amorphous indium zinc oxide with an atomic In:Zn ratio of 2:1, In atom (bonded to 5 O; to 6 O without the defect; 2.93 Å from the defect) at an O vacancy (charge 0; the missing O was bonded to 3 In and 1 Zn; nearest metals In at 1.6 Å, Zn at 1.8 Å, In at 2.0 Å, In at 2.9 Å and In at 3.7 Å) / LAK on r2SCAN geometries (remark: such values missed their lab check, which had only other elements; a learned potential made the glass; includes a lasting rearrangement of the glass) / ¹¹⁵In quadrupole coupling C_Q (eQV_zz/h) 301 MHz
amorphous indium gallium oxide with an atomic In:Ga ratio of 2:1, In atom (bonded to 5 O at 2.03 to 2.17 Å), quenched sample no. 7, free of defects / r2SCAN with semicore states (remark: such values missed their lab check, which had only other elements; a learned potential made the glass) / ¹¹⁵In quadrupole coupling C_Q (eQV_zz/h) -248 MHz
amorphous indium zinc oxide with an atomic In:Zn ratio of 5:1, In atom (bonded to 5 O at 2.11 to 2.23 Å), quenched sample no. 6, free of defects / LAK on r2SCAN geometries (remark: such values missed their lab check, which had only other elements; a learned potential made the glass) / ¹¹⁵In quadrupole coupling C_Q (eQV_zz/h) -153 MHz